Formula, Method, Interface separation energy [J m⁻²], Shortest interatomic distance across the interface [angstrom], Interface dipole potential [eV]
cubic Na2S(110) on c-BN(110), r2SCAN+rVV10, 0.669, 2.12, -2.06